Au in No. 213 by r2SCAN -> formation energy 0.1 eV per atom
Sr2AlVO6 in No. 225 by r2SCAN -> formation energy -3.1 eV per atom